According to DFT-HSE06, P on Si's site next to a vacancy of N in beta-Si3N4 (P63/m) (charge -1, spin 1/2, on the N site with 3 Si at a mean 1.74 Å, about C1 symmetry, nucleus: Si with 3 N at 1.78 to 1.83 Å, 2.82 Å from the atom with the most spin) (remark: this charge is never the stable one; the isotropic part lacks core polarization) has a ²⁹Si A-tensor principal component of least magnitude of -382 MHz, a middle principal silicon-29 HFC value by magnitude of -382 MHz and a silicon-29 hyperfine interaction along the principal axis of strongest coupling of -442 MHz.
At the DFT-HSE06 level, substitutional Pt complexed with interstitial H (Pt_Si–H_i) in diamond cubic Si (Fd-3m) (charge 0, spin 1/2, about Cs symmetry, nucleus: Si with 3 Si at 2.33 to 2.38 Å, 1 H at 2.35 Å and 1 Pt at 2.37 Å, 2.37 Å from the atom with the most spin, mean of 2 alike) (remark: the isotropic part lacks core polarization) shows a ²⁹Si A-tensor principal component of least magnitude of -37.5 MHz, a middle principal silicon-29 HFC value by magnitude of -38.9 MHz and a silicon-29 hyperfine interaction along the principal axis of strongest coupling of -98.6 MHz.
According to DFT-HSE06, a Si vacancy complexed with interstitial H (V_Si–H_i) in 3C-CSi (3C polytype, charge -1, spin 1, about C3v symmetry, nucleus: Si with 4 C at 1.88 to 1.89 Å, 4.65 Å from the atom with the most spin, mean of 6 alike) (remark: the isotropic part lacks core polarization) has a ²⁹Si A-tensor principal component of least magnitude of -0.94 MHz, a middle principal silicon-29 HFC value by magnitude of -1.03 MHz and a silicon-29 hyperfine interaction along the principal axis of strongest coupling of -2.28 MHz.